Calculations on Rb2Sn2PSb in P3m1 with DFT (PBEsol) yield a theoretical smallest direct gap of 0.338 eV. With DFT (PBEsol), we obtain for InAl5PAs5 in No. 25 (external pressure of 8 GPa) a theoretical smallest direct gap of 1.109 eV. Calculations on CdIn4Sb4Se in No. 160 with hybrid DFT (HSE06) yield a theoretical smallest direct gap of 0.268 eV. Calculations on Zn3Mg3Se5Te in No. 156 with evGW@r²SCAN yield a theoretical smallest direct gap of 2.487 eV. With hybrid DFT (HSE06), we obtain for Mg2CdZnO4 in No. 166 (under uniaxial strain of +2% in the [0001] direction) a theoretical smallest direct gap of 3.283 eV. Calculations on GaAlAsSb in No. 25 (external pressure of 1.5 GPa) with hybrid DFT (HSE06) yield a theoretical smallest direct gap of 1.067 eV. With DD-r²SCANH, we obtain for zinc oxide (ZnO) (biaxially strained by +1.6% in the (11-20) plane, cell otherwise fixed) a theoretical smallest direct gap of 2.576 eV. When unstrained ZnO (P63mc) is measured, the band gap is 3.44 eV. With N12, we obtain for TaNbAs2O10 in No. 38 a theoretical smallest direct gap of 3.285 eV. Calculations on K4ZnSb2 in No. 166 (biaxial ε∥ = +2%, (10-10) plane) with vdW-DF-cx yield a theoretical smallest direct gap of 0.908 eV. With B3LYP, we obtain for La2Ba2S3OCl2 in No. 6 a theoretical smallest direct gap of 3.638 eV. Calculations on Ge3Si2 in No. 166 with CAM-B3LYP yield a theoretical smallest direct gap of 3.914 eV. With hybrid DFT (HSE06), we obtain for ScBiS3 in No. 161 (under uniaxial strain of -0.8% in the [1-100] direction) a theoretical smallest direct gap of 2.453 eV, an energy relative to the unstrained cell of 0.323 meV/atom and a uniaxial stress, positive in tension of -0.547 GPa.